Simulation summary

Ga substituting for Si near the Si3N4/GaN interfaces on both polar faces, 4.0 Å into the amorphous Si3N4 from interface 1, the Ga face, (0001), of GaN against Si3N4, at a site bonded to 4 N | TASK (remark: one site in one model; one charge is only metastable; the glass itself may hold the carrier; the same calculation in HSE06 missed its lab check) | (0/-1) charge transition level above the VBM of GaN: 0.39 eV
H interstitial near the Al2SiO5/GaN(0001) interface, 2.3 Å into the amorphous Al2SiO5 from interface 2, the N face, (000-1), of GaN against Al2SiO5, bonded to 2 O at charge +1, bonded to 1 Al at charge -1 | HISS (remark: one site in one model; one charge is only metastable; the H stays a proton, with its electrons on the stack's own atoms; the same calculation in HSE06 missed its lab check) | (+1/0) charge transition level above the VBM of GaN: 4.76 eV
N vacancy close to the GaN(1-100)/SiO2 interface, 0.5 Å into the GaN from interface 1, at a site bonded to 3 Ga + 1 Si | hybrid DFT (HSE06) (remark: one site in one model; a metastable level; includes a wider rearrangement of the stack; this method missed its lab check) | (+2/+1) charge transition level above the VBM of GaN: 1.34 eV | E_CBM(GaN) − ε(+2/+1): 1.87 eV | (+2/+1) charge transition level above the VBM of amorphous SiO2: 2.23 eV | thermodynamic transition level (+2/+1), energy below the conduction band minimum of amorphous SiO2: 5.24 eV
O on N's site with added H near the interface of Al2O3 on GaN(0001), 4.1 Å into the GaN from interface 1, the Ga face, (0001), of GaN against Al2O3 | TASK (remark: one site in one model; the passivant doesn't stay bonded at the defect; its depth differs with its charge; the same calculation in HSE06 missed its lab check) | (+2/0) charge transition level above the VBM of GaN: 2.03 eV
near-interface V_Ga, fully strained (pseudomorphic) Al0.5Ga0.5N on GaN(0001), 1.6 Å into the GaN from interface 2, the N face, (000-1), of GaN against Al0.5Ga0.5N, at a site bonded to 4 N | hybrid DFT (HSE06) (remark: one site in one model; this method missed its lab check) | (0/-1) charge transition level above the VBM of GaN: 1.34 eV | E_CBM(GaN) − ε(0/-1): 1.87 eV | (0/-1) charge transition level above the VBM of Al0.5Ga0.5N: 1.66 eV | E_CBM(Al0.5Ga0.5N) − ε(0/-1): 2.49 eV | (-1/-2) charge transition level above the VBM of GaN: 1.77 eV | E_CBM(GaN) − ε(-1/-2): 1.44 eV
a Ga vacancy near the interface of pseudomorphic Al0.25Ga0.75N on GaN(0001), 6.2 Å into the GaN from interface 1, the Ga face, (0001), of GaN against Al0.25Ga0.75N, at a site bonded to 4 N | TASK (remark: one site in one model; a metastable level in HSE06; a broken-symmetry spin state; the same calculation in HSE06 missed its lab check) | (+1/0) charge transition level above the VBM of GaN: 0.06 eV
H interstitial near the HfO2/GaN(0001) interface, 2.4 Å into the GaN from interface 2, the N face, (000-1), of GaN against HfO2, bonded to 1 N at charge +1, bonded to 3 Ga at charge -1 | HISS (remark: one site in one model; a metastable level in HSE06; the same calculation in HSE06 missed its lab check) | (0/-1) charge transition level above the VBM of GaN: 1.83 eV